Task: estimate the LAK on r²SCAN geometries result for an O atom (bonded to 4 In; 3.75 Å from the defect) at an O vacancy (charge +2; the missing O was bonded to 4 In; nearest metals In at 2.2 Å, In at 2.4 Å, In at 2.7 Å, In at 2.7 Å and In at 3.3 Å) in amorphous In-Ga mixed oxide with a molar In-to-Ga ratio of 3:1 (remark: such values missed their lab check; a learned potential made the glass; includes a lasting rearrangement of the glass).
Answer: ¹⁷O quadrupole coupling constant (C_Q) -2.48 MHz